Simulation summary

According to r2SCAN+rVV10, the InGaN2(100) [wurtzite (11-20)]/gold(III) oxide (010) interface has a work of separation per unit area of 2.17 J m-2, a minimum interfacial distance of 1.46 angstrom and an interfacial dipole energy of -0.81 eV.
At the r2SCAN+rVV10 level, the titanium diboride (10-11)/discandium carbide (0001) interface shows a work of separation per unit area of 3.63 J m-2, a minimum interfacial distance of 2.44 angstrom and a contact potential V_c of 0.38 eV.